Computed values

Formula & Symmetry & Case & Theory & Remark & Result \\
\hline
LaAuO & P4/nmm & (101) surface, 14.1 Å film & r2SCAN & - & ionization energy 4.27 eV \\
LiSr3IrO6 & R-3c & Fe substituting for Ir, 1 in 4 & r2SCAN & - & ΔE$_{sub}$ -1.48 eV \\
AgK$_2$Sb & Cmcm & - & HSE06 & - & Voigt–Reuss–Hill shear modulus 9.72 GPa; VRH Young's modulus 24.65 GPa; ν$_{VRH}$ 0.269; longitudinal acoustic velocity (polycrystalline average) 2.896 km s⁻¹; polycrystalline transverse sound velocity 1.629 km s⁻¹; Debye temperature from elastic wave velocities 165.1 K \\
Al$_5$Ru & I4/mcm & neutral aluminum self-interstitial ($\mathrm{Al_{i}}$), in the ruthenium-rich limit, using a cell of 24 atoms & PBEsol & - & formation energy 1.39 eV \\
chalcopyrite zinc tin antimonide & - & zinc-site rhenium ($\mathrm{Re_{Zn}}$), 1 in every 8 substituted & r2SCAN & - & a-axis lattice constant 6.328 Å; c-axis length 12.65 Å; mean dopant–neighbour distance over the 4 closest atoms 2.557 Å; relative change in volume per atom 0.284 % \\
SrHgPb & P63mc & (11-20) surface, 5.0 Å film & PBEsol & - & ionization energy 3.33 eV \\
MoSiC$_2$ & P1 & neutral vacancy on the silicon sublattice ($\mathrm{V_{Si}}$) (site 1 of 3), supercell size: 24 atoms & HSE06 & - & DOS within ~0.4 eV of E$_F$ 0.302 states/eV per atom \\
SrRu2O6 & P-31m & Se substituting for O, 1 in 18 & rev-vdW-DF2 & doubtful: it includes the strain energy of another functional's geometry & ΔE$_{sub}$ 2.56 eV \\
Ca$_2$RbCsH$_6$ & Fm$\bar{3}$m & - & vdW-DF & - & computed band gap E$_g$ 3.51 eV \\
Al$_6$RhIr$_3$ & P3m1 & neutral vacancy on the aluminum sublattice ($\mathrm{V_{Al}}$) (site 3 of 6), 30-atom cell, chemical potentials of the pure elements & PET-OMat-S (machine-learned potential) & - & formation energy 3.29 eV \\
Al$_4$RuOs & Pmc2$_1$ & - & r2SCAN & - & DOS within ~0.4 eV of E$_F$ 0.362 states/eV per atom \\
WZnF$_6$ & R$\bar{3}$ & neutral vacancy on the tungsten sublattice ($\mathrm{V_{W}}$), supercell size: 32 atoms & r²SCAN+SOC & - & DOS within ~0.4 eV of E$_F$ 0.457 states/eV per atom \\